The point defect Rbᵢ⁰ in triclinic RbSnCl₂I (P1̄) (30 atoms per supercell, pure elements as reference) was studied in r2SCAN meta-GGA, where its defect formation energy equals -0.61 eV.

Within PET-OMAD-S (machine-learned potential), tetragonal CaPd₂SiP (I4mm) is found to have a volume of 16.6 Å³ per atom.